Simulation summary

CuRuO<sub>3</sub> [Imm2]
functional: r2SCAN
ρ<sub>calc</sub>: 7.02 g/cm3
E<sub>hull</sub> (compound itself excluded from the hull): 92 meV per atom
E<sub>coh</sub>: 4.67 eV/atom
N(E<sub>F</sub>): 0.28 per eV per atom

FeSi-type MnSi, j: 1.09, double counting: fixed, bands: r2scan, kelvin: 600
functional: r2SCAN+DMFT at 600 K with J = 1.09 eV and a fixed double counting
percentage of magnetic-ion-derived states at the poorer edge of the DMFT gap E<sub>g</sub>, reported as 0 if E<sub>g</sub> is zero or set by a wide band: 0.00 %

Y<sub>3</sub>ScSi<sub>3</sub> [Pnma]
functional: r2SCAN
E<sub>f</sub>: -0.81 eV/atom

MgV<sub>2</sub>O<sub>3</sub> [P-3m1]
functional: r2SCAN+U
ρ<sub>calc</sub>: 4.92 g/cm3
E<sub>hull</sub> (compound itself excluded from the hull): 5 meV per atom